compound & space group & case & functional & remark & result \\
\hline
α-PbO2-type TiO2 with 2 Al for Ti and 1 O vacancy in 12 formula units & - & one quasi-random cell, stress-free & r2SCAN+rVV10 & this method missed its lab check; these methods wrongly put other TiO2 phases below rutile; the α-PbO2-type cell's phonons weren't tested & energy relative to the rutile phase 6.4 meV per formula unit \\
freestanding (101)-oriented ZrO₂ thin film 8 cation layers thick, cut from the ferroelectric orthorhombic Pca2_1 phase & - & polar axis c, at +1.5% biaxial strain, bare & HSE06 on r2SCAN+rVV10 geometries & not checked against measurements; it may have no barrier to the lower form; only metastable; the k-mesh can miss a band edge & ionisation energy (polarization's positive face) 5.99 eV; ionisation energy (polarization's negative face) 7.35 eV; electron affinity (polarization's positive face) 1.47 eV; electron affinity (polarization's negative face) 2.83 eV; computed band gap (counting any surface states) 4.52 eV \\
In-Zn-O in the amorphous phase (In:Zn at. ratio 1:5) & - & Zn atom (bonded to 4 O; 3.68 Å from the defect) at an O vacancy holding two H (charge +2; as one H on metal and a hydroxyl; the missing O was bonded to 1 In and 3 Zn; nearest metals Zn at 1.9 Å, Zn at 2.2 Å, In at 2.3 Å, Zn at 2.8 Å and Zn at 3.1 Å) & r²SCAN & such values missed their lab check; a learned potential made the glass & quadrupole coupling C_Q of ⁶⁷Zn 17.9 MHz; field-gradient asymmetry η 0.84 \\
hcp Ru(0001) / Si-terminated fluorite NiSi2(111) junction & - & listed from the bottom up, matched at 13:7 surface cells, strained by up to 1.7%, each crystal's close-packed rows turned from the last one's by 5° & PBEsol + Landauer transport & the same calculation in r2SCAN missed its lab check on sharp joins of pure metals; an idealized interface & specific resistance 2.32 fΩ m²; mean electron reflection probability (incident from the lower Ru) 82.1 %; mean electron reflection probability (incident from the upper NiSi2) 55.4 %; Landauer conductance per area 0.2969 ×10¹⁵ S/m² \\
N at the (20-21)[1-210] symmetric tilt grain boundary in hcp Ru & - & 1.39 solute atoms per nm² & r²SCAN & this method missed its lab check & segregation energy from its most stable site in bulk Ru (negative if bound) (most stable site) -1.26 eV \\
Ga-Zn-O in the amorphous phase (Ga:Zn at. ratio 2:1) & - & O atom (bonded to 2 Ga and 2 Zn; 2.98 Å from the defect) at interstitial H (charge +1; as a hydroxyl; nearest metals Ga at 2.4 Å, Zn at 2.5 Å, Ga at 2.7 Å, Ga at 2.8 Å and Zn at 2.8 Å) & r²SCAN & not checked against measurements; a learned potential made the glass; without the cell's charged background, about 0.2 eV higher per unit of positive charge; with the core hole its sign may differ & initial-state O 1s binding-energy shift (relative to its element's mean in the defect-free film) 0.53 eV; initial-state O 1s binding-energy shift (relative to the same atom without the defect) 0.20 eV \\
Pca2₁ ZrO₂ with Sc on 6.25% and Mo on 3.12% of the cation sites & - & stress-free, one quasi-random Zr29Sc2MoO64 cell & r²SCAN & not checked against measurements & Hill bulk modulus 175 GPa; Hill shear modulus 100 GPa \\
asymmetric 40.5° grain boundary (5 -14 3)/(-5 -13 6) (Σ23) in CsCl-type OsAl & - & - & r2SCAN + Landauer transport & this method missed its lab check on pure metals' clean boundaries; a lower structure may exist; a form of nearly equal energy has another resistance & specific resistance 1.44 fΩ m²; mean electron reflection probability (incident from the (5 -14 3) grain) 65.5 %; mean electron reflection probability (incident from the (-5 -13 6) grain) 66.2 %; Landauer conductance per area 0.4565 ×10¹⁵ S/m² \\
Pca21-phase HfO₂ in which Zr fills adjacent cation planes normal to b in turn, on 25% of the cation sites & - & stress-free, Hf24Zr8O64 cell, uniform polarization reversal with oxygen crossing the cation planes, through Pbcm & LDA & the same calculation in r2SCAN+rVV10 missed its lab check; real films switch at far lower fields & intrinsic coercive field from the path's steepest slope (forward) 17.2 MV/cm; intrinsic coercive field from the path's steepest slope (backward) 17.1 MV/cm \\
gas-phase dissociation ReO3(OMe)⁺ → ReO3⁺ + OCH3 & - & - & ωB97M-V//ωB97X-D3(BJ) & not checked against measurements & dissociation energy at 0 K 3.62 eV \\
ZrO₂ with the monoclinic P21/c structure and dual cation substitution by La (3.12%) and Ta (3.12%) & - & stress-free, one quasi-random Zr30LaTaO64 cell & r²SCAN & not checked against measurements & energy relative to the polar Pca21 phase -40.8 meV per formula unit \\
electron-induced dipolar dissociation (DD) of an isolated SrCl molecule into Sr⁺ and Cl⁻ & - & - & r2SCAN-D4//ωB97X-D3(BJ) & not checked against measurements & thermochemical threshold energy at 0 K 6.47 eV \\
amorphous phase of In-Ga-Zn-O with 5:1:3 cation stoichiometry & - & O atom (bonded to 2 In and 2 Zn; 3.07 Å from the defect) at an O vacancy holding one H (charge +1; as H on metal; the missing O was bonded to 3 In and 1 Zn; nearest metals Zn at 1.6 Å, In at 2.1 Å, In at 2.6 Å, Zn at 3.0 Å and In at 3.0 Å) & LAK on r2SCAN geometries & such values missed their lab check; a learned potential made the glass & quadrupole coupling C_Q of ¹⁷O -2.47 MHz \\
gaseous Cr(PF3)2⁻ & - & sextet, anion of: bis(trifluorophosphine)chromium & ωB97X-D3(BJ) & - & Hirshfeld charge on the Cr atom -0.32 e; Hirshfeld charge on each trifluorophosphine ligand -0.34 e; Hirshfeld spin population on the Cr atom 4.86; Hirshfeld spin population on each trifluorophosphine ligand 0.07 \\
the gas-phase dissociative electron attachment e⁻ + Ru(Me-amd)2(CO)2 → Ru(Me-amd)2(CO)⁻ (rearranged) + CO & - & Me-amd: N,N'-dimethylacetamidinato & PBE0-D3(BJ)//ωB97X-D3(BJ) & not checked against measurements & thermochemical threshold energy at 0 K 1.10 eV \\
3C-SiC & F-43m & Br on C's site, charge +3, no free-carrier scattering, 1e20 defects/cm³ & r2SCAN + T-matrix and Boltzmann transport & this method missed its lab check on dopants that give free carriers; the defect's scattering is probably a little low; may not be converged in the phonon mesh & reduction of the lattice thermal conductivity at 300 K 60 %; added thermal resistivity at 300 K 2.9 m K/kW \\
Al₄Ca & I4/mmm, no. 139 & r2SCAN structure & HSE06 & - & mean Fermi velocity 9.44 ×10⁵ m/s \\
cassiterite (O₂Sn) & - & oxygen interstitial (Oᵢ), charge +1, spin 1/2, about C1 symmetry, nucleus: O with 3 Sn at 2.05 to 2.11 Å, 2.63 Å from the atom with the most spin & HSE06 & - & principal ¹⁷O hyperfine value (smallest in size) -2.09 MHz; principal ¹⁷O hyperfine value (middle in size) -2.20 MHz; principal ¹⁷O hyperfine value (largest in size) -10.2 MHz; core-polarization part of the isotropic ¹⁷O hyperfine coupling 1.95 MHz \\
Si dangling bond back-bonded to three O atoms near the interface of SiO₂ on Si₀.₇₅Ge₀.₂₅(001) strained to Si & - & 3.6 Å into the amorphous SiO2 from interface 2, total charge 0, reaction: Si• + H2 → Si-H + H & LC-ωPBE & one path at one site in one model; the same calculation in HSE06 missed its lab check & energy of the initial state relative to the neutral dangling bond alone and H2 in the gas 0.02 eV; energy of the transition state relative to the neutral dangling bond alone and H2 in the gas 0.56 eV; reaction energy from separated reactants to separated products 0.26 eV \\
reaction AlH(EtCp)* → AlH* + (EtCp)* on Al/Ir-terminated IrAl(110) & - & - & harmonic transition-state theory on optB88-vdW//rev-vdW-DF2 & the same calculation in rev-vdW-DF2 missed its lab check on barriers & log10 of the forward rate constant in s⁻¹ (200 °C) 9.8; log10 of the forward rate constant in s⁻¹ (300 °C) 10.5; log10 of the forward rate constant in s⁻¹ (400 °C) 10.9; log10 of the backward rate constant in s⁻¹ (300 °C, per site at unit coverages) 9.1 \\
a-InGaZnO₄ & - & Zn atom (bonded to 4 O; to 5 O without the defect; 2.35 Å from the defect) at an O vacancy holding one H (charge -1; as H on metal; the missing O was bonded to 1 In and 2 Zn; nearest metals Zn at 1.9 Å, In at 2.2 Å, Zn at 2.4 Å, Ga at 3.0 Å and Zn at 3.5 Å) & HSE06 on r2SCAN geometries & such values missed their lab check; a learned potential made the glass; metals trap two of the electrons, and in HSE06 such forms are almost never as stable as charge +1 & quadrupole coupling C_Q of ⁶⁷Zn -15.5 MHz \\
wurtzite GaN co-doped with Zn (8.33% of cation sites) and Ti (8.33% of cation sites) & - & stress-free, one quasi-random Ga40Zn4Ti4N48 cell, lowest unconstrained path found for polarization reversal in 48 formula units & HSE06 on r2SCAN+rVV10 geometries & not checked against measurements & switching barrier 95.1 meV per formula unit \\
bare MgO(100) & - & reaction Mg(tfac)* + Htfac(g) → Mg(tfac)2* + H* (on O) (tfac = trifluoroacetylacetonate) at a top Mg atom (originally bonded to 5 O), 1.41 nm² cell & r2SCAN+rVV10 & not checked against measurements; a state may be metastable; crowded by its periodic images & reaction energy of the ligand's uptake -1.35 eV \\
amorphous HfO2 with 6.7 OH per nm² & - & reaction MoCl5 → MoCl4* + Cl* at a full inhibitor layer of (dimethylamino)trimethylsilane (bound by SiMe3(NMe2) + H* → SiC3H9* + C2H7N; 2.5 per nm²), 1.19 nm² cell, gas at 10 Pa & transition-state theory on rev-vdW-DF2//r2SCAN+rVV10 & not checked against measurements; one patch of a glass that a learned potential made; the product can fall back, so it assumes a further step that takes 1 s; with estimated vibrations & log10 of the net rate per site in s⁻¹, ignoring competing reactions (250 °C) -18.7; log10 of the net rate per site in s⁻¹, ignoring competing reactions (400 °C) -17.7; log10 of the net rate per site in s⁻¹, ignoring competing reactions (550 °C) -17.0 \\
a-Si₃N₄ slab terminated by NH₂ (4.3 nm⁻²) and NH (4.3 nm⁻²) & - & reaction N-H* + Ru(EtCp)2 → N-Ru(EtCp)* + EtCpH (Ru(EtCp)2 = bis(ethylcyclopentadienyl)ruthenium) at a full inhibitor layer of butanoic acid (bound by nPrCOOH + NH2* → C4H7O2* + NH3; 4.3 per nm²), 1.16 nm² cell, gas at 10 Pa & transition-state theory on ωB97M-V//r2SCAN+rVV10 & not checked against measurements; from a constrained structure, not a true saddle; its edge-sharing tetrahedra may be unusually reactive; one patch of a glass that a learned potential made; the final products' energy is unknown; the slab has a lower form; with estimated vibrations & log10 of the net rate per site in s⁻¹, ignoring competing reactions (150 °C) -67.1; log10 of the net rate per site in s⁻¹, ignoring competing reactions (250 °C) -54.5; log10 of the net rate per site in s⁻¹, ignoring competing reactions (350 °C) -46.0 \\
initially bare InP(110), after adsorbing 5.4 H per nm² & - & removal of one surface atom as InH3(g), 1.47 nm² cell & RPBE//r2SCAN+rVV10 & not checked against measurements; an upper bound & removal energy (at the easiest site found, with any ligands taken from the surface) 3.00 eV \\
Br + La system (two neutral atoms in free space) & - & lowest electronic state found, head-on collision, by centre-of-mass energy & scalar-relativistic Hartree-Fock & not checked against measurements & distance of closest approach (at 1000 eV) 0.692 Å; distance of closest approach (at 3000 eV) 0.4865 Å \\
adsorbed Ag monomer on fully H-capped Si(111) (one H per topmost Si) & - & - & transition-state theory on r2SCAN+rVV10 & this method missed its lab check on barriers; may depend on the cell and k-mesh; only a scale, as the barrier is under 3 kT & rate per path of hopping in the easiest direction (100 °C) 1.4e+11 s⁻¹; rate per path of hopping in the easiest direction (250 °C) 3e+11 s⁻¹; rate per path of hopping in the easiest direction (400 °C) 4.7e+11 s⁻¹ \\
product complex (PC) for the ligand exchange Al(C₂H₅)₃(g) + SiH₂Cl₂(g) → Al(C₂H₅)₂Cl(g) + SiH₂ClCH₂CH₃(g) & - & singlet & PBE0-D3(BJ)//ωB97X-D3(BJ) & not checked against measurements & enthalpy at 298 K relative to the separated reactants -140.6 kJ/mol \\
gaseous Ti(OH)⁻ & - & triplet, anion of: hydroxotitanium & ωB97M-V//ωB97X-D3(BJ) & the singlet is spin-contaminated, so the true gap is probably about twice this & electronic energy of the singlet relative to the triplet 0.40 eV \\
bare W(110) & - & reaction MoCp2H2 → MoH(C5H5)2* + H* (MoCp2H2 = bis(cyclopentadienyl)dihydridomolybdenum), 1.13 nm² cell, gas at 10 Pa & transition-state theory on r2SCAN+rVV10 & this method missed its lab check on sticking probabilities & log10 of the reverse rate constant in s⁻¹ (250 °C) 7.8; log10 of the reaction probability per collision (250 °C) 0.0 \\
fcc rhodium (111) junction containing 14.2 oxygen atoms per square nanometre at the interface & - & listed from the bottom up, close-packed rows parallel, the two leads twinned & PBEsol + Landauer transport & the same calculation in r2SCAN missed its lab check on sharp joins of pure metals; an idealized interface; a lower structure may exist & specific resistance 0.581 fΩ m²; mean electron reflection probability 55.7 %; Landauer conductance per area 0.9595 ×10¹⁵ S/m² \\